Computed values

formula & case & method & remark & result \\
\hline
two-atom system of uncharged He and Rh in free space & vs. E$_{cm}$, classical scattering on the repulsive part of V(r), lowest state found & scalar-relativistic CCSD(T) & not checked against measurements; less sure, as one determinant describes the pair poorly & momentum-transfer cross section (at 100 eV) 1.50 Å²; momentum-transfer cross section (at 300 eV) 0.789 Å²; momentum-transfer cross section (at 1000 eV) 0.333 Å²; momentum-transfer cross section (at 3000 eV) 0.119 Å² \\
an isolated pair of neutral N and Hg atoms & lowest electronic state found, classical scattering by the repulsive part of the potential, by centre-of-mass energy & scalar-relativistic MP2 & not checked against measurements & momentum-transfer cross section (at 100 eV) 2.98 Å²; momentum-transfer cross section (at 300 eV) 1.80 Å²; momentum-transfer cross section (at 1000 eV) 0.927 Å²; momentum-transfer cross section (at 3000 eV) 0.440 Å² \\
two-atom system of uncharged O and Hf in free space & vs. E$_{cm}$, classical scattering on the repulsive part of V(r), lowest state found & scalar-relativistic LDA & not checked against measurements & momentum-transfer cross section (at 100 eV) 2.66 Å²; momentum-transfer cross section (at 300 eV) 1.69 Å²; momentum-transfer cross section (at 1000 eV) 0.897 Å²; momentum-transfer cross section (at 3000 eV) 0.437 Å² \\
two-atom system of uncharged P and Lu in free space & vs. E$_{cm}$, classical scattering on the repulsive part of V(r), lowest state found & scalar-relativistic ωB97M-V & not checked against measurements & momentum-transfer cross section (at 100 eV) 3.95 Å²; momentum-transfer cross section (at 300 eV) 2.43 Å²; momentum-transfer cross section (at 1000 eV) 1.26 Å²; momentum-transfer cross section (at 3000 eV) 0.645 Å² \\
two-atom system of uncharged H and Ni in free space & vs. E$_{cm}$, classical scattering on the repulsive part of V(r), lowest state found & scalar-relativistic LDA & not checked against measurements & momentum-transfer cross section (at 100 eV) 0.713 Å²; momentum-transfer cross section (at 300 eV) 0.341 Å²; momentum-transfer cross section (at 1000 eV) 0.123 Å²; momentum-transfer cross section (at 3000 eV) 0.0368 Å² \\
two-atom system of uncharged Ar and Bi in free space & vs. E$_{cm}$, classical scattering on the repulsive part of V(r), lowest state found & scalar-relativistic LDA & not checked against measurements & momentum-transfer cross section (at 100 eV) 5.00 Å²; momentum-transfer cross section (at 300 eV) 3.01 Å²; momentum-transfer cross section (at 1000 eV) 1.58 Å²; momentum-transfer cross section (at 3000 eV) 0.807 Å² \\
two-atom system of uncharged K and Ba in free space & vs. E$_{cm}$, classical scattering on the repulsive part of V(r), lowest state found & scalar-relativistic ωB97M-V & not checked against measurements & momentum-transfer cross section (at 100 eV) 5.23 Å²; momentum-transfer cross section (at 300 eV) 3.01 Å²; momentum-transfer cross section (at 1000 eV) 1.47 Å²; momentum-transfer cross section (at 3000 eV) 0.723 Å² \\
two-atom system of uncharged Ga and Xe in free space & vs. E$_{cm}$, classical scattering on the repulsive part of V(r), lowest state found & scalar-relativistic MP2 & not checked against measurements & momentum-transfer cross section (at 100 eV) 4.87 Å²; momentum-transfer cross section (at 300 eV) 3.00 Å² \\
an isolated pair of neutral P and Cs atoms & lowest electronic state found, classical scattering by the repulsive part of the potential, by centre-of-mass energy & scalar-relativistic LDA & not checked against measurements & momentum-transfer cross section (at 100 eV) 4.67 Å²; momentum-transfer cross section (at 300 eV) 2.72 Å²; momentum-transfer cross section (at 1000 eV) 1.33 Å²; momentum-transfer cross section (at 3000 eV) 0.631 Å² \\
two-atom system of uncharged N and Zn in free space & vs. E$_{cm}$, classical scattering on the repulsive part of V(r), lowest state found & scalar-relativistic ωB97M-V & not checked against measurements & momentum-transfer cross section (at 100 eV) 2.14 Å²; momentum-transfer cross section (at 300 eV) 1.19 Å²; momentum-transfer cross section (at 1000 eV) 0.580 Å²; momentum-transfer cross section (at 3000 eV) 0.250 Å² \\
two-atom system of uncharged He and Pb in free space & vs. E$_{cm}$, classical scattering on the repulsive part of V(r), lowest state found & scalar-relativistic MP2 & not checked against measurements & momentum-transfer cross section (at 100 eV) 1.97 Å²; momentum-transfer cross section (at 300 eV) 1.01 Å²; momentum-transfer cross section (at 1000 eV) 0.429 Å²; momentum-transfer cross section (at 3000 eV) 0.170 Å² \\
two-atom system of uncharged Li and K in free space & vs. E$_{cm}$, classical scattering on the repulsive part of V(r), lowest state found & scalar-relativistic PBE0 & not checked against measurements & momentum-transfer cross section (at 100 eV) 1.74 Å²; momentum-transfer cross section (at 300 eV) 0.759 Å²; momentum-transfer cross section (at 1000 eV) 0.283 Å²; momentum-transfer cross section (at 3000 eV) 0.0919 Å² \\
two-atom system of uncharged Sc and Ru in free space & vs. E$_{cm}$, classical scattering on the repulsive part of V(r), lowest state found & scalar-relativistic CCSD(T) & not checked against measurements; less sure, as one determinant describes the pair poorly & momentum-transfer cross section (at 100 eV) 3.64 Å²; momentum-transfer cross section (at 300 eV) 2.37 Å²; momentum-transfer cross section (at 1000 eV) 1.33 Å²; momentum-transfer cross section (at 3000 eV) 0.671 Å² \\
two-atom system of uncharged Ru and I in free space & vs. E$_{cm}$, classical scattering on the repulsive part of V(r), lowest state found & scalar-relativistic Hartree-Fock & not checked against measurements & momentum-transfer cross section (at 100 eV) 5.59 Å²; momentum-transfer cross section (at 300 eV) 3.58 Å²; momentum-transfer cross section (at 1000 eV) 1.98 Å²; momentum-transfer cross section (at 3000 eV) 1.07 Å² \\
two-atom system of uncharged Mn and Sb in free space & vs. E$_{cm}$, classical scattering on the repulsive part of V(r), lowest state found & scalar-relativistic PBE0 & not checked against measurements & momentum-transfer cross section (at 100 eV) 4.56 Å²; momentum-transfer cross section (at 300 eV) 2.81 Å²; momentum-transfer cross section (at 1000 eV) 1.47 Å²; momentum-transfer cross section (at 3000 eV) 0.776 Å² \\
two-atom system of uncharged Ca and Ir in free space & vs. E$_{cm}$, classical scattering on the repulsive part of V(r), lowest state found & scalar-relativistic ωB97M-V & not checked against measurements & momentum-transfer cross section (at 100 eV) 4.10 Å²; momentum-transfer cross section (at 300 eV) 2.65 Å²; momentum-transfer cross section (at 1000 eV) 1.50 Å²; momentum-transfer cross section (at 3000 eV) 0.791 Å² \\
two-atom system of uncharged He and Te in free space & vs. E$_{cm}$, classical scattering on the repulsive part of V(r), lowest state found & scalar-relativistic r2SCAN & not checked against measurements & momentum-transfer cross section (at 100 eV) 1.82 Å²; momentum-transfer cross section (at 300 eV) 0.918 Å²; momentum-transfer cross section (at 1000 eV) 0.369 Å²; momentum-transfer cross section (at 3000 eV) 0.138 Å² \\
two-atom system of uncharged Ti and Bi in free space & vs. E$_{cm}$, classical scattering on the repulsive part of V(r), lowest state found & scalar-relativistic MP2 & not checked against measurements & momentum-transfer cross section (at 100 eV) 5.06 Å²; momentum-transfer cross section (at 300 eV) 3.10 Å²; momentum-transfer cross section (at 1000 eV) 1.66 Å²; momentum-transfer cross section (at 3000 eV) 0.878 Å² \\
two-atom system of uncharged Ni and Au in free space & vs. E$_{cm}$, classical scattering on the repulsive part of V(r), lowest state found & scalar-relativistic PBE0 & not checked against measurements & momentum-transfer cross section (at 100 eV) 4.44 Å²; momentum-transfer cross section (at 300 eV) 2.85 Å²; momentum-transfer cross section (at 1000 eV) 1.63 Å²; momentum-transfer cross section (at 3000 eV) 0.917 Å² \\
two-atom system of uncharged Ni and Ru in free space & vs. E$_{cm}$, classical scattering on the repulsive part of V(r), lowest state found & scalar-relativistic MP2 & not checked against measurements; less sure, as one determinant describes the pair poorly; far from CCSD(T), as second order isn't enough & momentum-transfer cross section (at 100 eV) 3.72 Å²; momentum-transfer cross section (at 300 eV) 2.42 Å²; momentum-transfer cross section (at 1000 eV) 1.38 Å²; momentum-transfer cross section (at 3000 eV) 0.753 Å² \\
two-atom system of uncharged Cu and Lu in free space & vs. E$_{cm}$, classical scattering on the repulsive part of V(r), lowest state found & scalar-relativistic LDA & not checked against measurements & momentum-transfer cross section (at 100 eV) 4.05 Å²; momentum-transfer cross section (at 300 eV) 2.64 Å²; momentum-transfer cross section (at 1000 eV) 1.55 Å²; momentum-transfer cross section (at 3000 eV) 0.873 Å² \\
two-atom system of uncharged Nb and Sn in free space & vs. E$_{cm}$, classical scattering on the repulsive part of V(r), lowest state found & scalar-relativistic ωB97M-V & not checked against measurements & momentum-transfer cross section (at 100 eV) 5.34 Å²; momentum-transfer cross section (at 300 eV) 3.34 Å²; momentum-transfer cross section (at 1000 eV) 1.86 Å²; momentum-transfer cross section (at 3000 eV) 1.01 Å² \\
two-atom system of uncharged Zr and Mo in free space & vs. E$_{cm}$, classical scattering on the repulsive part of V(r), lowest state found & scalar-relativistic LDA & not checked against measurements & momentum-transfer cross section (at 100 eV) 4.39 Å²; momentum-transfer cross section (at 300 eV) 2.97 Å²; momentum-transfer cross section (at 1000 eV) 1.70 Å²; momentum-transfer cross section (at 3000 eV) 0.888 Å² \\
two-atom system of uncharged Rb and Sn in free space & vs. E$_{cm}$, classical scattering on the repulsive part of V(r), lowest state found & scalar-relativistic r2SCAN & not checked against measurements & momentum-transfer cross section (at 100 eV) 5.36 Å²; momentum-transfer cross section (at 300 eV) 3.27 Å²; momentum-transfer cross section (at 1000 eV) 1.81 Å²; momentum-transfer cross section (at 3000 eV) 0.949 Å² \\